Computed values

A random alloy of In0.104Ga0.896Se (space group P-6m2) was studied in r2SCAN+rVV10, where its E$_{form}$ equals -0.67 eV per atom.
A random mixed crystal of V$_x$Cr$_{1-x}$O$_2$ (x = 0.75) (space group Pmma) was studied in r2SCAN+U, where its E$_{form}$ equals -2.39 eV per atom.
InGaS3 (space group Cmc21) was studied in r2SCAN+rVV10, where its E$_{form}$ equals -0.80 eV per atom.
Within r2SCAN meta-GGA, a random mixed crystal of (Ta$_x$Sb$_{1-x}$)$_2$O$_5$ (x = 0.75) (space group C2/c) is found to have an E$_{form}$ of -2.68 eV per atom.
V2B3 (space group Cmcm) was studied in r2SCAN meta-GGA, where its E$_{form}$ equals -0.85 eV per atom. In the lab, it shows a formation enthalpy of -345.18 kJ/mol (298 K).
Li3InSb2 (space group Ibam) was studied in r2SCAN meta-GGA, where its E$_{form}$ equals -0.52 eV per atom.
Within r2SCAN meta-GGA, a random mixed crystal of Al$_x$Ga$_{1-x}$N (x = 0.5) (space group P6$_3$mc) is found to have an E$_{form}$ of -1.14 eV per atom.
Within r2SCAN meta-GGA, Gd$_4$Ba$_3$O$_9$ (space group R32) is found to have an E$_{form}$ of -3.36 eV per atom.